First-principles data

DFT-PBEsol run on rhombohedral MgGeN2 [R3m] finished: lowest zone-center optical phonon frequency (negative if imaginary) = 150.9 cm^-1
SevenNet-l3i5 (machine-learned potential) run on antiperovskite Ti3AlN finished: lowest zone-center optical phonon frequency (negative if imaginary) = 171.0 cm^-1
PET-MAD-S 1.6 (machine-learned potential) run on In4ScAl3N8 [Cm] finished: lowest zone-center optical phonon frequency (negative if imaginary) = 78.35 cm^-1
DFT (r2SCAN) run on Hf2ZrO6 [Immm] finished: lowest zone-center optical phonon frequency (negative if imaginary) = 87.74 cm^-1